[HSE] MgTaAu2 (P4/mmm): average DOS within approximately ±0.4 eV of the Fermi level = 0.440 states/eV per atom
[r²SCAN] orthorhombic intermetallic ScTiAu₂ (Pmm2), 3/3 superlattice: average DOS within approximately ±0.4 eV of the Fermi level = 0.734 states/eV per atom, DOS spin polarization near E_F = 11.07 %, highest spin moment of any atom = 1.043 μB
[optPBE-vdW] W3Pb (Pm-3n): average DOS within approximately ±0.4 eV of the Fermi level = 0.618 states/eV per atom
[GGA-PBEsol] tetragonal RuCoCaSiGe (P4mm), 1/1 superlattice: average DOS within approximately ±0.4 eV of the Fermi level = 0.680 states/eV per atom
[MGGAC] orthorhombic intermetallic Ir₄Co₃Ni₃ (Pmmn), 2/2 superlattice: average DOS within approximately ±0.4 eV of the Fermi level = 0.995 states/eV per atom, DOS spin polarization near E_F = -20.13 %, highest spin moment of any atom = 2.077 μB
[WC] Zr2Si (P4/nmm): average DOS within approximately ±0.4 eV of the Fermi level = 0.726 states/eV per atom
[LAK] Bi4Se2S (R-3m): average DOS within approximately ±0.4 eV of the Fermi level = 0.126 states/eV per atom
[GGA-PBEsol] tetragonal intermetallic LaPt₂Ga₂ (P4/nmm): average DOS within approximately ±0.4 eV of the Fermi level = 0.658 states/eV per atom
[GGA-PBEsol] hexagonal TiAlB₄ (titanium aluminum boride) (P6/mmm), 2/2 superlattice: average DOS within approximately ±0.4 eV of the Fermi level = 0.203 states/eV per atom
[PBEsol+SOC] Cu3In (I4/mmm): average DOS within approximately ±0.4 eV of the Fermi level = 0.285 states/eV per atom
[r²SCAN] Ba2TaNbO6 (Pmma), 2 + 2 superlattice: average DOS within approximately ±0.4 eV of the Fermi level = 0.245 states/eV per atom
[HSE] trigonal YHf₂N₃ (yttrium hafnium nitride) (P3̄m1): average DOS within approximately ±0.4 eV of the Fermi level = 0.210 states/eV per atom
[rev-vdW-DF2] rhombohedral TaSeS (R3m), 1/1 superlattice: average DOS within approximately ±0.4 eV of the Fermi level = 0.651 states/eV per atom
[HSE12s] tetragonal YNi₂Ge₂ (yttrium nickel germanide) (P4/nmm): average DOS within approximately ±0.4 eV of the Fermi level = 0.362 states/eV per atom
[r²SCAN] orthorhombic intermetallic Hf₂Zr₄Pt₃Rh₃ (Pmmm), 1/1 superlattice: average DOS within approximately ±0.4 eV of the Fermi level = 0.463 states/eV per atom
[GGA-PBEsol] Pt4CuAl3 (Pmmm): average DOS within approximately ±0.4 eV of the Fermi level = 0.279 states/eV per atom
[GGA-PBEsol] ZrNb2Cd (P42/mmc): average DOS within approximately ±0.4 eV of the Fermi level = 1.175 states/eV per atom, modulus of rigidity (Hill average) = 36.33 GPa, E_VRH = 100.5 GPa, elastic constant C11 = 259.3 GPa, elastic constant C12 = 102.8 GPa, elastic constant C13 = 81.91 GPa
[r2SCAN+rVV10] orthorhombic intermetallic Mo₂CoCu (Pmm2): average DOS within approximately ±0.4 eV of the Fermi level = 0.732 states/eV per atom
[r²SCAN] tetragonal Pd₂LaSbP (P4/nmm): average DOS within approximately ±0.4 eV of the Fermi level = 0.368 states/eV per atom
[GGA-PBEsol] rhombohedral intermetallic Ni₆MnBi (R3̄m), 2/2 superlattice: average DOS within approximately ±0.4 eV of the Fermi level = 0.979 states/eV per atom, DOS spin polarization near E_F = 5.52 %, highest spin moment of any atom = 3.243 μB
[r²SCAN] orthorhombic InAu₃Sb (indium gold antimonide) (Pmmn): average DOS within approximately ±0.4 eV of the Fermi level = 0.373 states/eV per atom
[TASK] orthorhombic AgPSe (Pnma) (remark: doubtful: the average over energy may be far from the value at the Fermi level itself, and can even change the other way): average DOS within approximately ±0.4 eV of the Fermi level = 0.086 states/eV per atom
[r2SCAN+D4] monoclinic ordered Ba₀.₅Sr₀.₅CuSi₂ (C2/m), 2/2 superlattice: average DOS within approximately ±0.4 eV of the Fermi level = 0.360 states/eV per atom
[AM05] cubic intermetallic VCr₂ (Fd3̄m): average DOS within approximately ±0.4 eV of the Fermi level = 1.251 states/eV per atom
[r²SCAN] cubic intermetallic Cr₂Co (Fd3̄m): average DOS within approximately ±0.4 eV of the Fermi level = 1.010 states/eV per atom
[HSE] tetragonal intermetallic MgLa₂CoCd (P4/mmm): average DOS within approximately ±0.4 eV of the Fermi level = 0.612 states/eV per atom
[GGA-PBEsol] tetragonal intermetallic PdPtAuZn (P4/mmm), 1/1 superlattice: average DOS within approximately ±0.4 eV of the Fermi level = 0.673 states/eV per atom, modulus of rigidity (Hill average) = 50.03 GPa, E_VRH = 138.2 GPa, elastic constant C11 = 228.6 GPa, elastic constant C12 = 172.0 GPa, elastic constant C13 = 179.7 GPa
[OFR2] orthorhombic Hf₂ZrN (hafnium zirconium nitride) (Cmmm): average DOS within approximately ±0.4 eV of the Fermi level = 0.531 states/eV per atom
[AM05] alpha-Pt₂Si: average DOS within approximately ±0.4 eV of the Fermi level = 0.270 states/eV per atom
[r²SCAN] TaMoMnGe (F-43m): average DOS within approximately ±0.4 eV of the Fermi level = 0.536 states/eV per atom, DOS spin polarization near E_F = -86.62 %, highest spin moment of any atom = 1.994 μB
[BEEF-vdW] orthorhombic intermetallic MoCr₅ (Cmmm): average DOS within approximately ±0.4 eV of the Fermi level = 0.807 states/eV per atom
[r2SCAN+D3(BJ)-ATM] MgY3C (Pm-3m): average DOS within approximately ±0.4 eV of the Fermi level = 0.909 states/eV per atom